Calculations on a surface Hf atom (bonded to 6 O, and to F of the adsorbate; 3.7 Å below the adsorbate-free surface's top heavy atom) beside intact adsorbed MoF6 on F-terminated amorphous HfO₂ (6.7 F nm⁻²) (adsorption density 0.84 nm⁻²) with r2SCAN+rVV10 (remark: one small patch, and a learned potential made the glass; the surface is metastable, as it has a lower form; a bond of the surface opens) yield a minimum Hf–O bond length of 2.00 Å, a longest Hf-O bond distance of 2.30 Å and a Hf(surface)-F(adsorbate) bond distance of 2.20 Å.